With RPBE on rescaled r²SCAN geometries, we obtain for B bound to the Pd vacancy in dipalladium silicide in P-62m, No. 189 (symmetry-distinct Pd site of lowest energy, 2 B–Si and 4 B–Pd contacts) (remark: not checked against measurements; a site further from the vacancy may bind it more) a binding energy E_b between the vacancy and the B interstitial (zero-point vibrations omitted, positive if binding is favourable) of -0.06 eV and a vacancy trap binding energy for the boron interstitial (attraction positive, r2SCAN ZPVE included) of -0.06 eV.